Calculated properties

Calculations on an ordered monolayer of the alcohol C10H5F17O (R-OH → RO* + H*, R = 1H,1H,2H,2H-perfluorodecyl, H* on a surface anion) on uncoated rutile-phase SnO₂(110) (2.33 molecules per square nanometre, with 1 in the computational cell) with rev-vdW-DF2 (remark: this kind of calculation missed its lab check; sensitive to the slab's thickness; such tilts were far too large) yield a tail-group tilt (from surface normal) of 54 °.
With rev-vdW-DF2, we obtain for an ordered monolayer of the aminosilane C15H36N2Si (O-H* + R-SiMe2(NMe2) → O-SiMe2R* + HNMe2, R = 11-aminoundecyl) on β-Si₃N₄(0001) surface bearing 6.0 OH and 6.0 NH per square nanometer (2 molecules per square nanometre, with 1 in the computational cell) (remark: this kind of calculation missed its lab check; such tilts were far too large) a tail-group tilt (from surface normal) of 67 °.
With rev-vdW-DF2, we obtain for an ordered monolayer of the carboxylic acid C13H23F3O2 (R-COOH → RCOO* + ½ H2, R = 12,12,12-trifluorododecyl) on (111) face of bare platinum (5 molecules per square nanometre, with 1 in the computational cell) (remark: this kind of calculation missed its lab check; such tilts were far too large) a tail-group tilt (from surface normal) of 31 °.
With rev-vdW-DF2, we obtain for an ordered monolayer of the sulfonic acid C18H38O3S (R-SO3H → RSO3* + ½ H2, R = octadecyl) on (111) face of bare gold (4.58 molecules per square nanometre, with 1 in the computational cell) (remark: this kind of calculation missed its lab check; such tilts were far too large; without the herringbone reconstruction) a tail-group tilt (from surface normal) of 39 °.
With rev-vdW-DF2, we obtain for an ordered monolayer of the alcohol C10H5F17O (R-OH → RO* + H*, R = 1H,1H,2H,2H-perfluorodecyl, H* on a surface anion) on bare AlN(10-10) (3.24 molecules per nm², 1 per cell) (remark: this kind of calculation missed its lab check; such tilts were far too large) a tail-group tilt (from surface normal) of 40 °.